Computed values

compound, symmetry, method, density of electronic states g(E) within roughly 0.2 eV on either side of the Fermi level [states/eV per atom]
MgSc2In, Pmmm, MS2, 0.835